Simulation summary

rhombohedral ClI2La2(0001) in R-3m was studied in r2SCAN+rVV10, where its work function equals 3.7 eV.

Within r²SCAN, hexagonal CdN3Zr4(10-12) in P63/mmc is found to have a surface formation energy of 1.8 J/m^2.

Within the study of adsorption in BEEF-vdW (on RPBE's structures), orthorhombic Ga2Ta(131) in Cmcm is found to have a Bayesian error estimate σ for the adsorption energy of oxygen (BEEF-vdW) of 0.13 eV.

Within HSE06+D3, orthorhombic SSe2Zn3 in Cmc21 is found to have a heat of formation of -0.9 eV/atom.

Pd at the Al position in monoclinic ordered Ga0.125Al0.875N in Cm was studied in the study of a defect (r2SCAN, along one configuration coordinate), where its defect emission linewidth (FWHM) at room temperature equals 0.48 eV and its HR factor of the defect equals 7.0.

tetragonal C2LiO6Y in I-42d was studied in r²SCAN, where its mean atomic volume equals 10 Å³ per atom.

cubic ordered ZnTe0.875Se0.125 in F-43m was studied in r2SCAN+rVV10, where its magnetic moment equals 0.0 μB/atom.

Interstitial Mg in SnTaO3 in C2 was studied in the study of a defect (r2SCAN, against HSE06's band edges), where its ΔH_f of the defect at E_F = E_VBM + E_g/2 in its most favorable growth limit equals -0.52 eV and its formation energy of the interstitial with the Fermi level at midgap, referenced to the pure element equals -4.04 eV.

Within r²SCAN, tetragonal HfNi4P2(201) in P42/mnm (nonmagnetic calculation) is found to have a surface formation energy of 2.0 J/m^2.

rhombohedral As4Pb9S15 in R3m was studied in r2SCAN+rVV10, where its bulk elastic modulus equals 35 GPa.

Within r²SCAN, tetragonal B2CoIr5Sc2 in P4/mbm is found to have a magnetic moment of 0.0 μB/atom. In the lab, it shows a saturation moment per atom of 0.12 μB (approximate).

Within an estimate of Ce³⁺'s light (r2SCAN+U ΔSCF and a learned potential's force constants), Na3GdI2Br4 in C2 is found to have an estimated Ce³⁺ Stokes shift of 0.08 eV and an estimated FWHM of each of the two Ce³⁺ emission bands at room temperature of 112 meV.

Within r²SCAN, the (11-22) surface of CaMn2F6 in P-31m is found to have a surface formation energy of 0.6 J/m^2.

Within HSE06, monoclinic ordered Sr0.5Ca0.5O2 in C2 is found to have a calculated direct band gap of 5.60 eV.

weberite-type Ba2O7U2 was studied in HSE06 (remark: the magnetic order is undecided), where its magnetic moment equals 0.0 μB/atom.

Within r²SCAN, rhombohedral C3Hf2Ta2 in R-3m is found to have a magnetic moment of 0.0 μB/atom.

Within the study of doping limits (r2SCAN+rVV10, against HSE06's band edges), MgZn3S4 in P-43m is found to have an n-type doping limit below the CBM of 0.20 eV, a lowest Fermi level attainable by p-type doping, referenced to the VBM of -0.08 eV and a doping limit (lesser of n-type and p-type) of -0.08 eV.

The (0001) surface of Nb2AlC MAX phase in P63/mmc was studied in r²SCAN, where its surface formation energy equals 2.5 J/m^2.

Within r²SCAN, cuprite-type Ag2O (nonmagnetic calculation) is found to have a ρ_calc of 7.15 g/cm³ and a cohesion energy of 3.01 eV/atom. Experiment gives Ag2O (Pn-3m) a density of 7.14 g/cm³ (298 K) and a cohesive energy of 2.9342 eV per atom (298 K).

Within r²SCAN, barite-type BaCrO4 is found to have a clamped-ion dielectric permittivity ε(∞) of 3.44, a lowest zone-center optical phonon frequency of -35 cm^-1 and a highest zone-centre vibrational frequency including the LO shift of 1015 cm^-1.

Within r²SCAN, tetragonal AuZn4(123) in I4/m is found to have a surface formation energy of 0.8 J/m^2.

orthorhombic Al2FeU in Cmcm was studied in r²SCAN, where its magnetic moment equals 0.5 μB/atom.

Within r²SCAN, tetragonal Au3Co2Hf3 in P4/mmm is found to have a magnetic moment of 0.3 μB/atom.

triclinic BiN9 in P-1 was studied in r²SCAN, where its clamped-ion permittivity ε_∞ computed with the r2SCAN functional equals 4.47.

monoclinic HgNO2 in P21/c was studied in HSE06, where its calculated E_gap equals 3.2 eV.

Within DD-r2SCANH with spin-orbit coupling, monoclinic As2BaP in C2/m is found to have a calculated E_gap of 1.1 eV.

Within the study of doping limits (r2SCAN, against HSE06's band edges), defect chalcopyrite Al2CdS4 is found to have an n-type doping limit below the CBM of 0.28 eV, a lowest Fermi level attainable by p-type doping, referenced to the VBM of 1.16 eV and a larger of the doping-limit offsets E_C − E_lim(n) and E_lim(p) − E_V of 1.16 eV.

ZrTaN in P4/nmm was studied in PBEsol, where its mean atomic volume equals 14 Å³ per atom.

cubic GaGeNi in F-43m was studied in r²SCAN, where its heat of formation equals -0.3 eV/atom.

Within r²SCAN, orthorhombic LiNb2O5 in Cmcm is found to have a magnetic moment of 0.0 μB/atom.

orthorhombic Ag2O4Se in Fddd was studied in r²SCAN, where its calculated E_gap equals 0.9 eV.

triclinic Ge15O48RuSn8 in P1 was studied in r²SCAN, where its bulk elastic modulus equals 78 GPa.